Computed values

[HISS + transition-state theory with a kT/h prefactor] regular bond between Si and O near the interface of monoclinic HfO2(001) on non-crystalline SiO2, 0.6 Å into the amorphous SiO2 from interface 1, total charge 0, reaction: Si-O + NH3 → Si-NH2 + H-O (remark: one path at one site in one model; the bonds that change differ from those named; not checked against measurements): log10 of the zero-point-corrected forward rate per second (at 125 °C) = -8.8, log10 of the zero-point-corrected forward rate per second (at 400 °C) = 0.3, log10 of the zero-point-corrected reverse rate per second (at 125 °C) = -4.2, log10 of the zero-point-corrected reverse rate per second (at 400 °C) = 3.0
[r2SCAN+rVV10] InN(0001)-(2×2) with N_ad atoms on an otherwise H-covered surface, reaction C2H5* + H* → C2H6(g) (recombinative desorption) at an adatom and the nearest rest atom (N-C2H5 and In-H), 1.30 nm² cell (remark: a structure isn't fully relaxed): zero-point correction to the reaction energy (to the separated products) = 0.05 eV
[HISS] monoclinic ZrO2 [P21/c], As on Zr's site, net spin 1 μB at charge -2 and 0 μB at charge -3 (remark: one charge is never the lowest (negative U); the same atoms are lower as another defect; this method missed its lab check): transition level above valence band (-2/-3) = 5.64 eV, transition level below conduction band (-2/-3) = 0.50 eV
[RPBE//rev-vdW-DF2] Rh(100) with an adlayer of B atoms, 1.16 nm² cell (remark: the surface itself rearranges; the thin slab's top layer has slid): mean formation energy per adsorbate (13.8 per nm², against BH3(g) and H2(g)) = -1.69 eV
[HSE06 hybrid DFT] ZnO, nearest-neighbor Na_Zn–Na_Zn pair, charge -1, spin 1/2, about Cs symmetry, nucleus: Zn with 4 O at 1.96 to 1.98 Å, 4.81 Å from the atom with the most spin, mean of 2 alike: quadrupole coupling eQVzz/h of ⁶⁷Zn = -3.49 MHz, field-gradient asymmetry η = 0.81, net spin on the atom (in its Voronoi cell) = 0.000 electrons
[harmonic transition-state theory on RPBE//rev-vdW-DF2] BH* → B* + H* on Ir(100) (remark: the saddle is mainly another motion than the bond's breaking): log10 of the forward rate constant in s⁻¹ (200 °C) = 10.6, log10 of the forward rate constant in s⁻¹ (300 °C) = 11.1, log10 of the forward rate constant in s⁻¹ (400 °C) = 11.4, log10 of the backward rate constant in s⁻¹ (300 °C, per site at unit coverages) = 7.7
[r2SCAN on r2SCAN+rVV10 geometries] bare (010) surface of NiSi (space group Pnma, b < a and b < c), C atom (bonded to 3 H and N; one of 4 alike) of intact adsorbed W(NtBu)2(NMe2)2, coverage 0.44 per nm² (remark: the thin slab distorts; the surface is metastable, as it has a lower form; partly dissociated, with a bond stretched by over 18%): Bader charge of C (ground state) = 0.34 e, Bader charge of C (with the core hole, counting its charge) = -0.80 e, adsorbate's gain of Bader electrons with the core hole (which overstates the charge transfer) = 0.52, range of the initial-state C 1s shifts over the like atoms (highest less lowest) = 0.16 eV
[r2SCAN meta-GGA] interfacial Mn in the Mo(110)/N-TiN(111) coincidence interface (N-terminated TiN), substituting on the most open Mo site, one solute atom per 0.98 nm², matched at 14:13 surface cells, rotated by 0.8°, TiN strained by 0.2% and -2.7% (remark: not checked against measurements; an idealized interface, with no sites tried inside the TiN): segregation energy from a substitutional site in bulk Mo (negative if bound) = -0.10 eV
[r2SCAN with semicore states] amorphous indium-gallium oxide (1:2 In:Ga), O atom (bonded to 1 In and 2 Ga at 1.80 to 2.08 Å), defect-free, quenched sample 7 (remark: such values missed their lab check; a learned potential made the glass): quadrupole coupling C_Q of ¹⁷O = 4.94 MHz
[finite-field PBEsol] (101) facet of SiO2 (α-cristobalite) terminated by NH2 at an areal density of 4.9 nm⁻², those unreacted N-H bonds that were held in place (14 per cell) around the step N-H* + SiMe3(NMe2) → N-SiMe3* + HNMe2, 1.6 nm² cell (remark: not checked against measurements; one of several forms of this termination; the product may have lower forms; each bond is taken as a local mode): summed infrared intensity of their stretches (after the step, field normal to the surface) = 54 km/mol
[transition-state theory with Eckart tunneling on ωB97M-V//ωB97X-D3(BJ)] gas-phase oxidative addition of N2H4 to NiCl2 to form Ni(NH2)2Cl2 (remark: this method missed its lab check on rates; spin-contaminated; needs a change of spin, so may be far slower; may be far slower at low pressure; the pair may be trapped as a complex): log10 of the reaction probability per collision (100 °C, triplet path, high-pressure limit) = -16.9, log10 of the reaction probability per collision (200 °C, triplet path, high-pressure limit) = -14.0, log10 of the reaction probability per collision (300 °C, triplet path, high-pressure limit) = -12.1, log10 of the reaction probability per collision (400 °C, triplet path, high-pressure limit) = -10.7
[harmonic transition-state theory on optB88-vdW//rev-vdW-DF2] surface reaction SiH2Cl2* → SiH2Cl* + Cl* over Si-terminated NbSi2(10-12) with a preadsorbed Cl density of 9.1 per nm², 1.53 nm² cell (remark: the same calculation in rev-vdW-DF2 missed its lab check on clean surfaces' barriers; the layer has a lower arrangement that the search missed; the surface itself rearranges; counts from the reactant's rearranged layer; the top may be too high, as its layer is in a higher form than the reactant's; the search may have missed a lower arrangement of the layer; may include a further rebuilding of the surface; any barrier to entering the layer is left out; only an estimate, as no saddle converged): log10 of the reaction probability per collision from the gas (300 °C, if the layer doesn't block it) = -18.2